Simulation summary

LAK on r2SCAN geometries run on non-crystalline InGaZnO4, O atom (bonded to 1 In and 2 Ga; 2.99 Å from the defect) at an O vacancy holding one H (charge -1; as H on metal; the missing O was bonded to 2 Ga and 1 Zn; nearest metals Ga at 1.9 Å, Zn at 2.5 Å, Ga at 2.9 Å, Ga at 3.1 Å and In at 3.6 Å) (remark: such values missed their lab check; a learned potential made the glass; metals trap two of the electrons, and in HSE06 such forms are almost never as stable as charge +1; includes a lasting rearrangement of the glass) finished: ¹⁷O C_Q = 3.60 MHz